Simulation summary

MgRhH2 (P4/mmm) | DFT-r2SCAN | resistivity ρ at 300 K: 6.3 micro-ohm cm
As2 Au1 Cd4 Cs1 (R3̄m) | DFT-PBEsol | resistivity ρ at 300 K: 15.9 micro-ohm cm
Al2 Sc1 Y1 (Fm3̄m) | DFT-PBEsol | resistivity ρ at 300 K: 27.9 micro-ohm cm
ScZrN2 (I41/amd) | DFT-r2SCAN | resistivity ρ at 300 K: 13.1 micro-ohm cm